## TaNb₅V₂C₄ (Pm), neutral vacant vanadium site (site 1 of 2), relative to the pure elements, supercell of 24 atoms
r2SCAN+D3(BJ) results
E_form: 4.74 eV

## W₃Mo₂S₅Se₅ (Cm), neutral vacant S site (site 1 of 5), relative to the pure elements, supercell of 30 atoms
HSE06+D3(BJ) results
remark: doubtful: it includes the strain energy of another functional's geometry
E_form: 3.93 eV

## Ba₂ZrTiO₆ (Fm3̄m), neutral Ti self-interstitial, relative to the pure elements, supercell of 40 atoms
PBEsol results
E_form: 4.52 eV

## La₂Rh₄AgAs₃ (P4̄m2), neutral Ag on the La site, relative to the pure elements, supercell of 30 atoms
r2SCAN results
E_form: 3.26 eV

## TiAu₉ (C2/m), neutral vacant Au site (site 2 of 5), 30-atom host supercell, Au-rich regime
HSE06 results
remark: doubtful: it includes the strain energy of another functional's geometry
E_form: 0.68 eV

## Zn₇S₅SeTe (R3m), neutral vacant Zn site (site 6 of 7), relative to the pure elements, supercell of 42 atoms
HSE06 results
remark: doubtful: it includes the strain energy of another functional's geometry
E_form: 4.52 eV

## Pt5S3Se6Te (P3m1), neutral Li interstitial, 45-atom cell, from the pure elements
HSE06+D3(BJ) results
remark: doubtful: it includes the strain energy of another functional's geometry
E_form: -1.54 eV

## ScPt₂Zn (I4̄m2), neutral Sc on the Pt site (site 2 of 2), relative to the pure elements, supercell of 36 atoms
PET-MAD-S 1.6 (machine-learned potential) results
E_form: 0.36 eV

## Bi2Sb2Se3Te3, neutral Bi-on-Te antisite (3-fold site) in a sheet, 20-atom cell, from the pure elements
SevenNet-l3i5 (machine-learned potential) results
E_form: 0.78 eV

## Ag₂ZnCl₄ (I4̄), neutral vacant Cl site, relative to the pure elements, supercell of 35 atoms
PET-OMat-S+D3(BJ) (machine-learned potential) results
E_form: 2.94 eV

## Hf₂TiSnS₈ (P3m1), neutral Sn on the Hf site (site 2 of 2), relative to the pure elements, supercell of 36 atoms
LDA results
remark: doubtful: it includes the strain energy of another functional's geometry
E_form: 4.09 eV

## Zr₂TaC₂ (C2/c), neutral vacant C site, relative to the pure elements, supercell of 30 atoms
r2SCAN results
E_form: 2.76 eV

## ZrVPt6 (P4/mmm), neutral V vacancy, 32-atom cell, from the pure elements
PET-OMat-S (machine-learned potential) results
E_form: 1.21 eV

## Ta₄CoSi (I422), neutral Ta on the Si site, relative to the pure elements, supercell of 24 atoms
r2SCAN+SOC results
E_form: 4.20 eV

## FePtNi₂ (P4/mmm), neutral vacant Pt site, relative to the pure elements, supercell of 32 atoms
r2SCAN results
E_form: 2.57 eV

## Zn₇Al (C2/m), neutral vacant Al site, 32-atom host supercell, Al-rich regime
r2SCAN+D3(BJ) results
remark: doubtful
E_form: 0.23 eV

## Ga₆P₄AsSb (P3m1), neutral As on the P site (site 3 of 4), relative to the pure elements, supercell of 36 atoms
PBEsol results
E_form: 0.14 eV

## Mg₃Pd₄In₂ (P3̄m1), neutral Mg on the In site, relative to the pure elements, supercell of 36 atoms
PBEsol results
E_form: -0.02 eV

## TaRh₆Pt₅ (Cmmm), neutral vacant Pt site (site 2 of 3), relative to the pure elements, supercell of 36 atoms
r2SCAN results
E_form: 2.20 eV

## Y₂RuNi₃P₄ (P4̄m2), neutral vacant P site (site 1 of 3), relative to the pure elements, supercell of 30 atoms
HSE06 results
remark: doubtful: it includes the strain energy of another functional's geometry
E_form: 0.60 eV

## RbAgSiF₆ (P312), neutral He interstitial, relative to the pure elements, supercell of 27 atoms
r2SCAN results
E_form: 0.02 eV

## Zr₈C₄O (P4̄m2), neutral vacant Zr site (site 1 of 4), relative to the pure elements, supercell of 26 atoms
HSE06 results
remark: doubtful: it includes the strain energy of another functional's geometry
E_form: 4.80 eV

## Sn₂GeS₃Se₃ (P3m1), neutral Ge on the Sn site (site 2 of 2), relative to the pure elements, supercell of 36 atoms
optB86b-vdW results
remark: doubtful: it includes the strain energy of another functional's geometry
E_form: 0.66 eV

## Ga4Al4Te3Se5 (P3m1), neutral Te vacancy (site 1 of 3), 48-atom cell, from the pure elements
r2SCAN+D3(BJ)-ATM results
E_form: 2.25 eV

## IrAsTe (P213), neutral Ir-on-As antisite, 48-atom cell, from the pure elements
MACE-MPA-0 (machine-learned potential) results
E_form: 3.00 eV

## ordered Mg₀.₈Zn₀.₂Cu (P4/mmm), neutral Mg on the Zn site, relative to the pure elements, supercell of 40 atoms
PBEsol results
E_form: 0.09 eV

## Fe₂Ge₃ (P4̄c2), neutral vacant Fe site (site 2 of 3), 40-atom host supercell, Ge-rich regime
SevenNet-l3i5 (machine-learned potential) results
E_form: 0.47 eV

## LaYO₃ (P6̄m2), neutral Y on the La site, relative to the pure elements, supercell of 45 atoms
PBEsol results
E_form: -0.42 eV

## La8Si5As (I-4), neutral As-on-Si antisite (site 1 of 2), 28-atom cell, from the pure elements
optB88-vdW results
remark: doubtful: it includes the strain energy of another functional's geometry
E_form: -1.72 eV

## Co₂AlGe (Fm3̄m), neutral Al on the Ge site, relative to the pure elements, supercell of 32 atoms
BEEF-vdW results
remark: doubtful: it includes the strain energy of another functional's geometry
E_form: -1.28 eV

## cubic BaSnO₃, neutral Cu interstitial, relative to the pure elements, supercell of 40 atoms
PBEsol results
E_form: 4.14 eV

## Al5P2AsSb2 (Cm), neutral P-on-Al antisite (next to 1 P and 3 Sb), 30-atom cell, from the pure elements
PBEsol results
E_form: 1.74 eV